Task: estimate the DFT-HSE06 result for Ti2LaKO6 (Imm2).
Answer: density 5.203 g/cm³, mean distance to the nearest neighbour 2.036 Å, lattice constant a 5.505 Å, lattice constant b 7.761 Å, lattice constant c 5.523 Å and mean distance from the Ti site to its 6 nearest neighbours 1.959 Å

Q: What does DD-r²SCANH give for GaAlSb2O8 (P2) (-0.5% biaxial strain parallel to (001))?
A: The theoretical smallest direct gap is 5.001 eV.

Q: What does DFT (LDA) give for Ga3Hg3Te2SeI3 (P31m)?
A: The energy of formation is -0.45 eV per atom.

Task: estimate the DFT-PBEsol result for InAuPtSr (R3m) (remark: without LO-TO splitting).
Answer: top optical phonon 177 cm⁻¹

Q: What does DFT-HSE06 give for W4Si3Ge (C2/m) (remark: doubtful: it includes the strain energy of another functional's geometry)?
A: The energy of formation is 0.16 eV per atom.

Q: What does DFT-HSE06 give for RuV2Ti (F-43m) (at 9 gigapascals)?
A: The volume is 13.1 Å³ per atom.

Q: What does PBEsol+SOC give for zinc-blende manganese(II) telluride (remark: not the ground state)?
A: The net moment is 2.48 μB per atom.

Q: What does r²SCAN+rVV10 give for Zn3GaCu2 (P-4m2)?
A: The density of states within about 0.2 eV of the Fermi level is 0.302 states/eV per atom.